First-principles data

* ordered VWSe3.5Te0.5 [P3m1]: r²SCAN+rVV10 net magnetization 0.16 μB/atom
* D03 Fe3Ga, spins ferromagnetic: DFT-PBEsol net magnetization 1.50 μB/atom
* chromium ruthenium chloride (CrRuCl6) [R3]: rev-vdW-DF2 net magnetization 0.25 μB/atom
* hafnium vanadium sulfide (HfVS4) [P-3m1], +1% biaxial strain in the (0001) plane: DFT-PBE net magnetization 0.17 μB/atom